First-principles data

With r2SCANh, we obtain for Ag₂Te₄O₁₁ (P1̄) a heat of formation of -0.9 eV/atom.
With r²SCAN, we obtain for Cu₃Se₂S (Cmcm) a heat of formation of -0.2 eV/atom.
Calculations on ScHf₅Pd₁₆Si₇ (I4mm) with LDA yield a heat of formation of -0.9 eV/atom.
With r2SCAN+U, we obtain for Zn₄Fe₂O₇ (P2₁/m) a heat of formation of -1.5 eV/atom.
Calculations on BaTm2Se4 (Pnma) with r2SCAN+rVV10 yield a heat of formation of -2.3 eV/atom.
With r²SCAN, we obtain for Mg₁₁Ti₃O₁₄ (R3) a heat of formation of -2.8 eV/atom.
With r2SCAN+rVV10, we obtain for K₂TiO₃ (potassium metatitanate) (Cmcm) a heat of formation of -2.7 eV/atom. Experimentally, it has a formation enthalpy of -1610 kJ/mol.
With r²SCAN, we obtain for RbLiBaCaH6 (F-43m) a heat of formation of -0.5 eV/atom.